trigonal LiGaAs in P-3m1, temperature: 300
functional: r²SCAN
largest principal value of the r2SCAN BTE lattice thermal conductivity tensor at 300 K: 8.70 W/(m K)
isotopically pure average lattice thermal conductivity at 300 K (r2SCAN, BTE): 8.44 W/(m K)
τ_4ph⁻¹/τ_tot⁻¹ for heat-carrying modes (r2SCAN-BTE, T = 300 K): 8.3 %
thermal-conductivity-weighted median phonon mean free path at 300 K from r2SCAN BTE calculations: 78.9 nm
lattice thermal conductivity along the a axis at 300 K from the Boltzmann transport equation with r2SCAN: 8.23 W/(m K)
r2SCAN lattice thermal conductivity κL in the b direction at 300 K from the phonon Boltzmann equation: 8.23 W/(m K)

cubic PbCd6O8 in Fm-3m
functional: r²SCAN
largest principal value of the r2SCAN BTE lattice thermal conductivity tensor at 300 K: 3.75 W/(m K)

triclinic CdGa3SnP5 in P1, temperature: 300
functional: r2SCAN+rVV10
largest principal value of the r2SCAN BTE lattice thermal conductivity tensor at 300 K: 24.35 W/(m K)
isotopically pure average lattice thermal conductivity at 300 K (r2SCAN, BTE): 25.40 W/(m K)
τ_4ph⁻¹/τ_tot⁻¹ for heat-carrying modes (r2SCAN-BTE, T = 300 K): 10.9 %
thermal-conductivity-weighted median phonon mean free path at 300 K from r2SCAN BTE calculations: 490.1 nm
lattice thermal conductivity along the a axis at 300 K from the Boltzmann transport equation with r2SCAN: 23.31 W/(m K)
r2SCAN lattice thermal conductivity κL in the b direction at 300 K from the phonon Boltzmann equation: 24.31 W/(m K)

trigonal ThCu2P2 in P-3m1, temperature: 300, grain: 50
functional: r2SCAN+rVV10
largest principal value of the r2SCAN BTE lattice thermal conductivity tensor at 300 K: 12.08 W/(m K)
isotopically pure average lattice thermal conductivity at 300 K (r2SCAN, BTE): 10.05 W/(m K)
τ_4ph⁻¹/τ_tot⁻¹ for heat-carrying modes (r2SCAN-BTE, T = 300 K): 33.2 %
thermal-conductivity-weighted median phonon mean free path at 300 K from r2SCAN BTE calculations: 45.9 nm
lattice thermal conductivity along the a axis at 300 K from the Boltzmann transport equation with r2SCAN: 12.08 W/(m K)
r2SCAN lattice thermal conductivity κL in the b direction at 300 K from the phonon Boltzmann equation: 12.08 W/(m K)

behierite (tantalum orthoborate), temperature: 300
functional: r²SCAN
largest principal value of the r2SCAN BTE lattice thermal conductivity tensor at 300 K: 52.07 W/(m K)
isotopically pure average lattice thermal conductivity at 300 K (r2SCAN, BTE): 46.35 W/(m K)
τ_4ph⁻¹/τ_tot⁻¹ for heat-carrying modes (r2SCAN-BTE, T = 300 K): 2.1 %
thermal-conductivity-weighted median phonon mean free path at 300 K from r2SCAN BTE calculations: 187.3 nm
lattice thermal conductivity along the a axis at 300 K from the Boltzmann transport equation with r2SCAN: 43.24 W/(m K)
r2SCAN lattice thermal conductivity κL in the b direction at 300 K from the phonon Boltzmann equation: 43.24 W/(m K)

rhombohedral YBiO3 in R3c
functional: r²SCAN
largest principal value of the r2SCAN BTE lattice thermal conductivity tensor at 300 K: 3.45 W/(m K)

orthorhombic InGa2P3 in Imm2, temperature: 300
functional: r2SCAN+rVV10
largest principal value of the r2SCAN BTE lattice thermal conductivity tensor at 300 K: 55.81 W/(m K)
isotopically pure average lattice thermal conductivity at 300 K (r2SCAN, BTE): 51.76 W/(m K)
τ_4ph⁻¹/τ_tot⁻¹ for heat-carrying modes (r2SCAN-BTE, T = 300 K): 18.3 %
thermal-conductivity-weighted median phonon mean free path at 300 K from r2SCAN BTE calculations: 492.5 nm
lattice thermal conductivity along the a axis at 300 K from the Boltzmann transport equation with r2SCAN: 55.81 W/(m K)
r2SCAN lattice thermal conductivity κL in the b direction at 300 K from the phonon Boltzmann equation: 45.58 W/(m K)

triclinic Cu3V4WO16 in P-1, temperature: 300
functional: r²SCAN
remark: without scattering by spins
largest principal value of the r2SCAN BTE lattice thermal conductivity tensor at 300 K: 3.90 W/(m K)
isotopically pure average lattice thermal conductivity at 300 K (r2SCAN, BTE): 2.64 W/(m K)
lattice thermal conductivity along the a axis at 300 K from the Boltzmann transport equation with r2SCAN: 3.80 W/(m K)
r2SCAN lattice thermal conductivity κL in the b direction at 300 K from the phonon Boltzmann equation: 1.87 W/(m K)
lattice thermal conductivity along the c axis at 300 K (BTE, r2SCAN): 2.19 W/(m K)